Al2NaS3I in Cm, -1.5% biaxial strain in the (001) plane by DFT-r2SCAN → longest Na bond length in the first coordination shell 2.789 Å, strain perpendicular to the (001) plane 1.025 %
Rb2Na2MgZn3As4 in Fmm2, at 1.5 GPa by DFT-HSE06 → longest Na bond length in the first coordination shell 3.180 Å, volume change -5.513 %
BaAuNaTeSe in P2, -2.4% uniaxial strain along [010] by DFT-r2SCAN → longest Na bond length in the first coordination shell 3.373 Å, average lateral strain 0.964 %
Sn3Rh3Zr3Li2Na in Imm2, at 3 GPa by DFT-HSE06 → longest Na bond length in the first coordination shell 2.828 Å, volume change -2.125 %